DFT results

1. amorphous Ga-Zn oxide (Ga:Zn = 1:2), Zn atom (bonded to 4 O; 3.97 Å from the defect) at interstitial H (charge -1; as H on metal; nearest metals Ga at 1.7 Å, Zn at 1.7 Å, Ga at 2.6 Å, Zn at 2.9 Å and Zn at 3.3 Å): HSE06 on r2SCAN geometries (remark: such values missed their lab check; a learned potential made the glass; usually not the lowest form at this charge) quadrupole coupling C_Q of ⁶⁷Zn 19.3 MHz
2. α-quartz SiO2 (#154), gallium–germanium complex (GaSi–GeSi), charge 0, spin 1/2, about C1 symmetry, nucleus: O with 1 Ge at 1.81 Å and 1 Ga at 2.01 Å, with the most spin: HSE06 (remark: HSE06, which gave the structure, may spread the hole too far) net p spin on the atom (in its PAW sphere) 0.707 electrons